Simulation summary

Calculations on the (010) surface of Ba2PdPH (P21/m) (6.6 Å film) with EV93 yield an electron affinity of 1.53 eV.
With LDA, we obtain for the SnPbSSe (11-20) surface (R3m) (10.5-Å-thick slab) (remark: doubtful: the cells may differ in a second way, such as a distortion that only some of them made, so their differences needn't come from the stated change) an electron affinity of 3.97 eV.
Calculations on the BeRbI3 (001) surface (C2/m) (18.0-Å-thick slab) with HSE yield an electron affinity of 1.45 eV.
With r2SCAN+SOC, we obtain for the TlKCl2 (11-20) surface (R3m) (8.7-Å-thick slab) an electron affinity of 1.92 eV.
Calculations on the (010) surface of Na5InO4 (Pmmn) (3.8 Å film) with GGA-PBEsol yield an electron affinity of 2.62 eV.
With sX-LDA, we obtain for a sheet of Ge2Si10H3 (Cl substitution at the outermost H sites) an electron affinity of 5.32 eV.
Calculations on the Ga4ZnAs4S (11-20) surface (R3m) (6.0-Å-thick slab) with mBEEF yield an electron affinity of 4.73 eV.
Calculations on the PbSrSe2 (110) surface (P4/mmm) (18.4-Å-thick slab) with r²SCAN yield an electron affinity of 2.88 eV.
With MGGAC, we obtain for the Al2TeSe4 (100) surface (I4/m) (11.2-Å-thick slab) an electron affinity of 4.85 eV.
With optPBE-vdW, we obtain for the Al3InP3Sb (11-20) surface (R3m) (10.1-Å-thick slab) an electron affinity of 4.50 eV.
Calculations on the BiAuSr (110) surface (F-43m) (7.5-Å-thick slab) with BEEF-vdW yield an electron affinity of 3.75 eV.
With optB88-vdW, we obtain for the magnesium orthosilicate (010) surface (Fddd) (7.0-Å-thick slab) an electron affinity of 3.95 eV.
Calculations on the Li2KSb (100) surface (Pmmn) (14.2-Å-thick slab) with HISS+SOC yield an electron affinity of 2.43 eV.
With SCAN+rVV10, we obtain for the CrNa2F4 (010) surface (P2_1/c) (4.7-Å-thick slab) an electron affinity of 1.46 eV.
With r²SCAN, we obtain for the (11-20) surface of MoZnInF6 (P312) (11.0 Å film) an electron affinity of 3.51 eV.
With vdW-DF3-opt1, we obtain for the ZnNa2PH (010) surface (P2_1/m) (9.9-Å-thick slab) an electron affinity of 2.55 eV.